Simulation summary

- gaseous CoF2⁺, quintet, cation of: cobalt difluoride: ωB97X-D3(BJ) zero-point energy 0.110 eV
- gaseous Ir(thd)(CO)2, name: dicarbonyl(2,2,6,6-tetramethyl-3,5-heptanedionato)iridium: ωB97X-D3(BJ) zero-point energy 8.247 eV
- gaseous Se(SiMe3)Cl⁺, doublet, cation of: chloro(trimethylsilyl)selenium: ωB97X-D3(BJ) zero-point energy 3.097 eV
- gaseous Rh(CO)(NH3)⁺, triplet, cation of: ammine(carbonyl)rhodium: ωB97X-D3(BJ) (remark: a ground state's spin is unsure) zero-point energy 1.285 eV, lowest harmonic wavenumber 105 cm-1, highest harmonic wavenumber 3568 cm-1
- gaseous Ge(SH)3, name: tris(sulfanyl)germanium: ωB97X-D3(BJ) zero-point energy 0.788 eV, lowest harmonic wavenumber 104 cm-1, highest harmonic wavenumber 2747 cm-1
- gaseous Zr(MeCp)Me(OMe)⁻, singlet, anion of: methoxo(methyl)(methylcyclopentadienyl)zirconium: ωB97X-D3(BJ) zero-point energy 5.027 eV
- gaseous CClBr⁻, doublet, anion of: bromochloromethylene: ωB97X-D3(BJ) zero-point energy 0.075 eV
- gaseous FeCpMe(CO), name: carbonyl(cyclopentadienyl)(methyl)iron: ωB97X-D3(BJ) zero-point energy 3.511 eV
- gaseous ScF3⁺, doublet, cation of: scandium trifluoride: ωB97X-D3(BJ) zero-point energy 0.148 eV
- gaseous Ti(OMe)3(SMe), name: (methanethiolato)trimethoxotitanium: ωB97X-D3(BJ) zero-point energy 4.498 eV
- gaseous IrO2H, name: hydridodioxoiridium: ωB97X-D3(BJ) zero-point energy 0.363 eV
- gaseous Fe(CO)2(NO), name: dicarbonyl(nitrosyl)iron: ωB97X-D3(BJ) zero-point energy 0.614 eV, lowest harmonic wavenumber 57 cm-1, highest harmonic wavenumber 2188 cm-1
- gaseous WOBr2⁺, doublet, cation of: dibromooxotungsten: ωB97X-D3(BJ) zero-point energy 0.137 eV
- gaseous Cu(NH2)(acac)⁺, singlet, cation of: (acetylacetonato)(amido)copper: ωB97X-D3(BJ) (remark: a ground state's spin is unsure) zero-point energy 3.751 eV
- gaseous SiH2Me2⁺, doublet, cation of: dimethylsilane: ωB97X-D3(BJ) zero-point energy 2.363 eV
- gaseous TiCl4(NMe3)⁻, doublet, anion of: tetrachloro(trimethylamine)titanium: ωB97X-D3(BJ) zero-point energy 3.516 eV